Crystal & Case & Functional & Remark & Binding energy of the W 4f7/2 photoemission line (zero at the Fermi level, calibrated using one measured line) [eV] & W 4f7/2 relative binding energy (substrate line set to zero) [eV] & Initial-state term of ΔE$_{B}$(W 4f7/2) relative to the substrate line [eV] & Final-state (screening) contribution to the W 4f7/2 binding energy shift from the substrate line [eV] \\
\hline
bare (110)-oriented tungsten surface & surface W atom (bonded to 10 W, and to W and Cl of the adsorbate; 0.1 Å above the adsorbate-free surface's top heavy atom; one of 4 alike) beside the adsorbed product of the step WCl4* → WCl3* + Cl* (earlier: WCl5 dissociates at its bond to Cl), at a coverage of 0.88/nm² & r2SCAN ΔSCF on r2SCAN+rVV10 geometries & its lab check passed, but had no case like this; the product may have lower forms & 31.20 & -0.20 & -0.08 & -0.12 \\